Computed values

At the r²SCAN level, an Au dopant on a Zn site (Au_Zn) in rhombohedral ZnGaInO4 [No. 160] (1 out of 4) shows a ΔE_sub of 5.15 eV.
According to LAK, tetragonal SnCdTe2 [No. 123] has a V/N of 32.2 Å3/atom.
According to BEEF-vdW, Sr substituting for Bi (site 2 of 2) in rhombohedral BaBiO3 [R-3] (1 in 8) has a ΔE_sub of -2.83 eV.
According to SevenNet-0+D3(BJ) (machine-learned potential), a neutral Li interstitial (Li_i) in orthorhombic ZnBaO2 [No. 63] (32-atom supercell, referenced to the pure elements) has a formation energy E_f of -0.19 eV.
At the HSE06 level, the orthorhombic Al2Mn3B2 (100) surface [No. 65] (4.3 Å thick film) shows a calculated bandgap of 0.00 eV.
According to r²SCAN, orthorhombic Bi2Sr3O [No. 63] has an a-axis length of 3.873 Å, a lattice parameter b of 25.81 Å, a unit-cell edge length c of 7.473 Å, a density of 6.197 g/cm³, a mean nearest-neighbour distance of 2.745 Å and a minimum distance between any two atoms of 2.320 Å.
According to SCAN+rVV10, an As dopant on an Al site (As_Al) (site 1 of 2) in D022 Al3Nb (1 out of 27) has a DOS near E_F (about ±0.4 eV) of 0.219 states/eV per atom.
At the MACE-MPA-0 (machine-learned potential) level, cubic OsYBa2O6 [No. 225] (remark: not the ground state) shows a heat of formation of -2.61 eV/atom.